Calculated properties

rigid-ion Morse (force field) predicts that ScAlO3 (space group P21/m) (-1.5% biaxial strain in the (100) plane) has an E(ε) − E(0) of 4.295 meV/atom and a mean in-plane normal stress in the tension-positive convention of -3.989 GPa.
HISS+SOC predicts that Li2Hg2PSb (space group R3m) (-0.5% uniaxial strain along [1-100]) has an E(ε) − E(0) of 0.112 meV/atom and a uniaxial tensile stress (negative in compression) of -0.351 GPa.
SG4 gives ZrKF₅ (space group Immm) (-0.5% biaxial strain in the (001) plane) an E(ε) − E(0) of 0.639 meV/atom and a mean in-plane normal stress in the tension-positive convention of -0.508 GPa.
r2SCAN predicts that In₂Zn₂MgSe₆ (space group P1) (-2% biaxial strain in the (100) plane) has an E(ε) − E(0) of 4.802 meV/atom and a mean in-plane normal stress in the tension-positive convention of -1.467 GPa.
r2SCAN predicts that ScAl3N4 (space group Pm) (+3% biaxial strain in the (100) plane) has an E(ε) − E(0) of 20.09 meV/atom and a mean in-plane normal stress in the tension-positive convention of 9.099 GPa.
SevenNet-0+D3(BJ) (machine-learned potential) predicts that rocksaline MoMgN₂ (+3% biaxial strain in the (0001) plane) has an E(ε) − E(0) of 28.27 meV/atom and a mean in-plane normal stress in the tension-positive convention of 14.51 GPa.
LAK gives GaPtZrLi (space group F4̄3m) (+4.5% biaxial strain in the (001) plane, other dimensions held) an E(ε) − E(0) of 50.66 meV/atom and a mean in-plane normal stress in the tension-positive convention of 10.14 GPa.
rigid-ion Morse (force field) gives Mg3ZnO4 (space group P3m1) (-0.75% biaxial strain in the (0001) plane) an E(ε) − E(0) of 0.849 meV/atom and a mean in-plane normal stress in the tension-positive convention of -1.532 GPa.
GFN1-xTB (tight binding) predicts that Ag₅BrI₄ (space group I4/mmm) (-1% biaxial strain in the (110) plane) has an E(ε) − E(0) of 1.892 meV/atom and a mean in-plane normal stress in the tension-positive convention of -1.115 GPa.
PBEsol gives Al₃InP₄ (space group P3m1) (+4.5% shear strain between [0001] and [1-100]) an E(ε) − E(0) of 4.447 meV/atom and a τ_shear of 1.463 GPa.
MACE-MPA-0 (machine-learned potential) predicts that Pt₂Ti₂GeSi (space group R3m) (-1% biaxial strain in the (0001) plane) has an E(ε) − E(0) of 2.939 meV/atom and a mean in-plane normal stress in the tension-positive convention of -2.693 GPa.
WC predicts that calcium peroxide (space group C2/c) (+2% uniaxial strain along [010]) has an E(ε) − E(0) of 1.898 meV/atom and a uniaxial tensile stress (negative in compression) of 2.543 GPa.
r2SCAN+rVV10 gives AlInSe₂Te (space group Cm) (+1.6% biaxial strain in the (001) plane) an E(ε) − E(0) of 4.986 meV/atom and a mean in-plane normal stress in the tension-positive convention of 1.873 GPa.
PBEsol predicts that delafossite CuScO₂ (space group R3̄m) (-2.4% uniaxial strain along [1-100]) has an E(ε) − E(0) of 4.108 meV/atom and a uniaxial tensile stress (negative in compression) of -4.363 GPa.
SevenNet-l3i5+D3(BJ) (machine-learned potential) gives CdAg₂SiSe₄ (space group I4̄2m) (+1% uniaxial strain along [001], other dimensions held) an E(ε) − E(0) of 0.496 meV/atom and a uniaxial tensile stress (negative in compression) of 0.633 GPa.
PBEsol predicts that GaAlS2Se (space group Cm) (+1.2% uniaxial strain along [010]) has an E(ε) − E(0) of 0.836 meV/atom and a uniaxial tensile stress (negative in compression) of 1.062 GPa.
optB88-vdW gives zinc-blende AlAs (space group F-43m) (+3% uniaxial strain along [110], other dimensions held) an E(ε) − E(0) of 8.029 meV/atom and a uniaxial tensile stress (negative in compression) of 3.608 GPa.
PET-OMat-S (machine-learned potential) predicts that GaInPSb (space group R3m) (+3.6% uniaxial strain along [0001]) has an E(ε) − E(0) of 9.180 meV/atom and a uniaxial tensile stress (negative in compression) of 2.857 GPa.
rVV10 gives LiHgBr3 (space group C2/m) (+0.5% biaxial strain in the (001) plane) an E(ε) − E(0) of 0.117 meV/atom and a mean in-plane normal stress in the tension-positive convention of 0.127 GPa.
GFN1-xTB (tight binding) predicts that Pb₄SeTe₃ (space group P4/mmm) (+1.5% biaxial strain in the (110) plane) has an E(ε) − E(0) of 11.54 meV/atom and a mean in-plane normal stress in the tension-positive convention of 4.037 GPa.
PET-MAD-S 1.6 (machine-learned potential) predicts that MoNb₃W₄ (space group Cm) (-0.75% biaxial strain in the (001) plane) has an E(ε) − E(0) of 1.694 meV/atom and a mean in-plane normal stress in the tension-positive convention of -2.228 GPa.
r2SCAN predicts that AlB7N8 (space group P3m1) (-0.5% biaxial strain in the (0001) plane) has an E(ε) − E(0) of 1.093 meV/atom and a mean in-plane normal stress in the tension-positive convention of -4.745 GPa.
vdW-DF-C09 gives rhombohedral barium titanium oxide (+3% biaxial strain in the (10-10) plane, other dimensions held) an E(ε) − E(0) of 20.44 meV/atom and a mean in-plane normal stress in the tension-positive convention of 7.742 GPa.
r2SCAN+D3(BJ)-ATM predicts that indium tantalate (space group Cmmm) (+1.5% shear strain between [010] and [100]) has an E(ε) − E(0) of 0.250 meV/atom and a τ_shear of 0.435 GPa.